DFT results

A neutral P-on-As antisite defect in In4P3As (P3m1) (32-atom cell) was studied in r2SCAN meta-GGA, where its average displacement of first-nearest-neighbor atoms away from the defect site equals -0.053 Å and its largest host-atom relaxation distance equals 0.070 Å.

Within HSE06 hybrid DFT, the neutral Se vacancy (next to 3 Cd and 1 Mg) in Mg2Cd2Se3Te (Cm) (32-atom cell) is found to have an average displacement of first-nearest-neighbor atoms away from the defect site of -0.271 Å and a largest host-atom relaxation distance of 0.781 Å.